DFT results

r2SCAN+rVV10 run on Pb(001) on top of rock salt-type ZrC(110) finished: interlayer distance at the interface = 2.04 Å